Simulation summary

[r²SCAN+rVV10] NiMn3O8·4H2O(001) slab [P-1]: semi-local DFT ionization potential (IP) = 7.99 eV, CBM depth below vacuum (semi-local functional) = 6.79 eV
[r²SCAN+rVV10] PbS2 [I4/mcm]: density = 6.42 g/cm³, E_hull (compound itself excluded from the hull) = 27 meV per atom, E_coh = 3.51 eV/atom
[r2SCAN] CHf2Si(21-30) slab [P63/mmc]: WF = 3.19 eV
[HSE06 with spin-orbit coupling where it matters, averaged at 300 K, over all directions] AgAlTe3Zn [C2221], carriers: holes: HSE06 mean hole effective mass mh* = 0.52 m_0
[HSE06] Al3Mn3O8 [C2/m]: E_form = -2.61 eV/atom
[r2SCAN] GaAs3O9 [Cc], (111) surface (remark: may be polar): surface energy per unit area = 0.75 J/m2
[r2SCAN] Ag3O4Ta [P4122]: E_form = -1.40 eV/atom
[r²SCAN+U] Mo5O18WY6 [P21] (remark: with spin-orbit coupling): E_hull (compound itself excluded from the hull) = 41 meV per atom